Computed values

Calculations on a neutral vacancy on the cadmium sublattice (V_Cd) (site 4 of 6) in Cd6 S4 Se3 Zn1 (R3m, rhombohedral) (42-atom cell, from the pure elements) with HSE06 (remark: doubtful: it includes the strain energy of another functional's geometry) yield a formation enthalpy of 5.06 eV.
With r2SCAN, we obtain for a neutral Ga vacancy (site 1 of 7) in Ga7PSb6 (P1) (28-atom cell, from the pure elements) a formation enthalpy of 2.70 eV.
With HSE06, we obtain for a neutral lanthanum-on-indium antisite defect (La_In) in MgLaZn2In intermetallic (I-4m2, tetragonal) (25-atom cell, from the pure elements) (remark: doubtful: it includes the strain energy of another functional's geometry) a formation enthalpy of 2.03 eV.
Calculations on a neutral vacancy on the selenium sublattice (V_Se) (next to 1 Ag and 3 Sn) in silver cobalt tin selenide (Ag2CoSn3Se8) (R-3m, rhombohedral) (28-atom cell, from the pure elements) with LDA (remark: doubtful: it includes the strain energy of another functional's geometry) yield a formation enthalpy of 1.65 eV.
With MACE-MPA-0 (machine-learned potential), we obtain for a neutral phosphorus self-interstitial (P_i) in potassium sodium indium phosphide (K2NaInP2) (C2/c, monoclinic) (24-atom cell, from the pure elements) a formation enthalpy of 0.55 eV.
Calculations on a neutral As vacancy (site 1 of 8) in InAl3B4As8 (Cm) (48-atom cell, from the pure elements) with PET-OMat-S (machine-learned potential) yield a formation enthalpy of 0.77 eV.
With r2SCAN, we obtain for a neutral vacancy on the oxygen sublattice (V_O) (next to 2 Ge and 1 Si) in Ge1 O4 Si1 (P-421m, tetragonal) (24-atom cell, from the pure elements) a formation enthalpy of 5.18 eV.
Calculations on a neutral vacancy on the selenium sublattice (V_Se) in Sb2 Se1 Te2 (P21/m, monoclinic) (40-atom cell, from the pure elements) with r²SCAN+D3(BJ) yield a formation enthalpy of 1.58 eV.
Calculations on a neutral H vacancy (6-fold site) in Rb5H3Cl2 (C2/m) (30-atom cell, from the pure elements) with r2SCAN yield a formation enthalpy of 0.96 eV.
With PBEsol, we obtain for a neutral vacancy on the sulfur sublattice (V_S) (site 1 of 2) in C1 P3 S4 Y8 (R-3m, rhombohedral) (32-atom cell, from the pure elements) a formation enthalpy of 4.48 eV.
With r²SCAN+SOC, we obtain for a neutral vacancy on the magnesium sublattice (V_Mg) in MgZr3Rh4 intermetallic (R-3m, rhombohedral) (32-atom cell, from the pure elements) (remark: doubtful: it includes the strain energy of another functional's geometry) a formation enthalpy of 1.95 eV.
Calculations on a neutral titanium-on-aluminum antisite defect (Ti_Al) (site 1 of 3) in Sc4TiAl3 intermetallic (P4/mmm, tetragonal) (32-atom cell, from the pure elements) with r2SCAN (remark: doubtful: it includes the strain energy of another functional's geometry) yield a formation enthalpy of 1.85 eV.
Calculations on a neutral niobium-on-ruthenium antisite defect (Nb_Ru) (4-fold site) in niobium ruthenium boride (Nb3Ru5B2) (P4/mbm, tetragonal) (40-atom cell, from the pure elements) with BEEF-vdW (remark: doubtful: it includes the strain energy of another functional's geometry) yield a formation enthalpy of 1.87 eV.
With optB88-vdW, we obtain for a neutral Ta vacancy (site 1 of 2) in Ta2W2SSe7 (P3m1) (48-atom cell, from the pure elements) (remark: doubtful: it includes the strain energy of another functional's geometry) a formation enthalpy of 3.43 eV.
Calculations on a neutral hydrogen interstitial (H_i) in rubidium carbide (RbC) (Pnma, orthorhombic) (32-atom cell, Rb-rich) with vdW-DF-C09 (remark: doubtful: it includes the strain energy of another functional's geometry) yield a formation enthalpy of 0.96 eV.
Calculations on a neutral tungsten self-interstitial (W_i) in copper indium tungsten oxide (CuInW2O8) (P2, monoclinic) (24-atom cell, from the pure elements) with PBEsol (remark: doubtful) yield a formation enthalpy of 3.33 eV.
Calculations on a neutral vacancy on the nitrogen sublattice (V_N) (site 5 of 8) in scandium indium aluminum nitride (Sc2InAl5N8) (Pm, monoclinic) (32-atom cell, from the pure elements) with r²SCAN+D3(BJ)-ATM (remark: doubtful: it includes the strain energy of another functional's geometry) yield a formation enthalpy of 2.94 eV.
Calculations on a neutral Sn-on-Se antisite (site 1 of 2) in Sn5GeSe6 (C2/m) (36-atom cell, from the pure elements) with PET-OMat-S (machine-learned potential) (remark: doubtful: the cell's symmetry or starting geometry may have kept it from a lower structure) yield a formation enthalpy of 1.57 eV.
With HSE06, we obtain for a neutral vacancy on the palladium sublattice (V_Pd) (8-fold site) in Pd8AuSn6 intermetallic (R-3, rhombohedral) (30-atom cell, from the pure elements) (remark: doubtful: it includes the strain energy of another functional's geometry) a formation enthalpy of 1.31 eV.
With HSE06, we obtain for a neutral Zn vacancy (site 3 of 5) in La2Zn7Ga (P-4m2) (30-atom cell, from the pure elements) (remark: doubtful: it includes the strain energy of another functional's geometry) a formation enthalpy of 0.90 eV.
With PBEsol, we obtain for a neutral gold-on-calcium antisite defect (Au_Ca) (next to 2 Au and 14 Zn) in Ca3Au2Zn9 intermetallic (C2/m, monoclinic) (28-atom cell, from the pure elements) a formation enthalpy of 1.58 eV.
Calculations on a neutral In-on-Al antisite (next to 4 As) in In5Al2As6Sb (Cm) (28-atom cell, from the pure elements) with r2SCAN yield a formation enthalpy of 0.40 eV.
Calculations on a neutral vacancy on the antimony sublattice (V_Sb) in As3 Ga5 Sb2 (Cm, monoclinic) (30-atom cell, from the pure elements) with r2SCAN yield a formation enthalpy of 3.01 eV.
Calculations on a neutral vacancy on the lanthanum sublattice (V_La) (6-fold site) in C2 La3 N3 Rh2 (I4/mmm, tetragonal) (50-atom cell, from the pure elements) with SevenNet-l3i5 (machine-learned potential) yield a formation enthalpy of 1.71 eV.